monoclinic AuSbO3 in C2/m, No. 12 was studied in r2SCAN+SOC (remark: The undoped crystal's own electrons and holes change the coefficient by 10 μV/K or more up to 10²⁰ per cm³ at 300 K, up to 10²⁰ at 600 K and up to 10²¹ at 900 K, and the second set's often at heavier doping and lower temperature too. Those values, of which some even have their sign reversed, hang on the overlap, and on giving electrons and holes the same relaxation time. r2SCAN can close a real gap. HSE06 gives these bands a gap of 0.44 eV), where its intrinsic charge-carrier density (ni, 300 K) equals 3.7e+19 cm^-3, its intrinsic charge-carrier density (ni, 600 K) equals 8.7e+19 cm^-3 and its intrinsic charge-carrier density (ni, 900 K) equals 1.4e+20 cm^-3.

P-type carriers in monoclinic Ag2CdSiTe3S in Cm, No. 8 was studied in r2SCAN+SOC (remark: The undoped crystal's own electrons and holes change the coefficient by 10 μV/K or more up to 10¹⁹ per cm³ at 900 K, and the second set's often at heavier doping and lower temperature too. Those values hang on the gap, and on giving electrons and holes the same relaxation time. r2SCAN usually makes a gap too narrow. HSE06 gives these bands a gap of 1.13 eV), where its thermopower at 300 K for a doping level of 1e+18 cm⁻³ equals 467 μV/K, its thermopower at 300 K for a doping level of 1e+19 cm⁻³ equals 278 μV/K, its thermopower at 300 K for a doping level of 1e+20 cm⁻³ equals 131 μV/K and its thermopower at 300 K for a doping level of 1e+21 cm⁻³ equals 53 μV/K.